DFT results

Crystal, Symmetry, Case, Theory, Density of states within about 0.2 eV of the Fermi level [states/eV per atom]
W7Co6, "R-3m, rhombohedral", "(10-11)-oriented surface, slab thickness = 4.1 Å", PBEsol, 1.507
NbW2Mo3, "Cmmm, orthorhombic", "(0 1 0)-oriented surface, slab thickness = 19.0 Å", vdW-DF2, 0.850